DFT results

With GLLB-SC, we obtain for trigonal ZrSiC2 [P3m1] a calculated bandgap energy of 1.83 eV. Calculations on SrPd5 [P6/mmm] with DFT-r2SCAN yield a calculated bandgap energy of 0.00 eV.